First-principles data

compound & space group & theory & result \\
\hline
Sc3Rh7As4 & C2/m & r2SCAN meta-GGA & permittivity at 633 nm (ε1) 4.9; permittivity at 633 nm (ε2) 24 \\
hexagonal Hf$_4$Zr$_3$ & P6$_3$/m & r2SCAN meta-GGA & wavelength (dip in reflectance) 690 nm; reflectance (dip in reflectance) 57 % \\
CaNi & R-3m & r2SCAN+rVV10 & resistivity times mean free path along worst axis 27.6 ×10⁻¹⁶ Ω m²; spin polarisation of current -20 % \\
Tl2IF & Pnma & r2SCAN+rVV10 & nearest neighbours (Tl–F) 2.48 Å; nearest neighbours (Tl–I) 3.48 Å \\
monoclinic C$_3$H$_{14}$Cl$_5$N & Cc & HSE06 hybrid DFT & calculated band gap 7.24 eV \\
hexagonal HfZr$_6$Bi$_2$ & P$\bar{6}$2m & r2SCAN meta-GGA & interband ε2 (3 eV) 15; interband ε2 (5 eV) 12 \\
tetragonal SrCuSF & P4/nmm & r2SCAN meta-GGA & gap slope with pressure 73.8 meV/GPa; calculated gap slope with log volume -5.47 eV; calculated least direct gap slope with log volume -5.47 eV; hydrostatic bulk modulus 74.1 GPa \\
Ca2Pt3Au4 & Fmmm & r2SCAN meta-GGA & unscreened plasma energy of free electrons 4.24 eV; least unscreened plasma energy over polarisations 3.99 eV; plasmonic quality −ε1/ε2 at 633 nm 0.29; sunlight absorbed by an opaque piece 39 %; daylight through a 10 nm film 24 %; width of hyperbolic range 0.00 eV \\
cubic Sc$_2$CuAg & Fm$\bar{3}$m & r2SCAN meta-GGA & unscreened plasma energy of free electrons 5.36 eV; lowest plasmon 4.15 eV; width of clear window above plasmon 0.00 eV; plasmonic quality −ε1/ε2 at 633 nm 0.41; sunlight absorbed by an opaque piece 41 %; daylight through a 10 nm film 55 % \\
tetragonal Ta$_3$Nb$_2$Fe$_2$ & I4/mmm & r2SCAN meta-GGA & permittivity at 633 nm (ε1) -4.3; permittivity at 633 nm (ε2) 30 \\
orthorhombic YRu$_2$Al$_{10}$ & Cmcm & r2SCAN meta-GGA & formation energy -0.56 eV/atom \\
BaAg4Zn2 & I4/mmm & r2SCAN meta-GGA & unscreened plasma energy of free electrons 4.51 eV; least unscreened plasma energy over polarisations 4.35 eV; lowest plasmon 8.70 eV; plasmonic quality −ε1/ε2 at 633 nm 0.47; sunlight absorbed by an opaque piece 31 %; daylight through a 10 nm film 25 % \\